First-principles data

Task: estimate the ωB97M-V without VV10//ωB97X-D3(BJ) result for gaseous Co(CF3)(CO)4 (name: tetracarbonyl(trifluoromethyl)cobalt) (remark: not checked against measurements).
Answer: mean static electronic polarizability 14.9 Å³